DFT results

Q: What does r2SCAN meta-GGA give for yttrium(II) oxide (Fddd, no. 70)?
A: The B_0 is 78 GPa.

Q: What does r2SCAN meta-GGA give for CuV3O8 (P-1)?
A: The B_0 is 58 GPa.

Q: What does r2SCAN meta-GGA give for Ag5Au (P-62m)?
A: The B_0 is 110 GPa.

Q: What does r²SCAN+rVV10 give for SbTeSe (C2/m, no. 12)?
A: The B_0 is 26 GPa.